At the r²SCAN with HSE06 band edges level, nickel on the magnesium site in Bi2Mg4O9 (space group P-3c1, trigonal) (4d site at (1/3, 2/3, 0.02)) shows a (1+/2+) charge transition level above the VBM of 1.41 eV, a (1+/2+) charge transition level below the CBM of 1.44 eV, a (0/1+) charge transition level above the VBM of 1.75 eV and a (0/1+) charge transition level below the CBM of 1.10 eV.